{"formula": "monoclinic zirconium dioxide", "sg": "P2_1/c, No. 14", "case": "interstitial Zr (Zr_{i}), charge +1, spin 1/2, about C1 symmetry, nucleus: Zr with 7 O at 2.13 to 2.29 Å and 1 Zr at 2.76 Å, 2.76 Å from the atom with the most spin", "xc": "DD-PBE0 on HSE06 geometries", "remark": "hardly checked against measurements for such a metal; much of the isotropic part may be the PAW potential's error; the isotropic part is numerically unsure by about 3 MHz; the orbital term is left out, and may be large; the isotropic part lacks core polarization", "isotropic component of the ⁹¹Zr hyperfine tensor [MHz]": -7.09}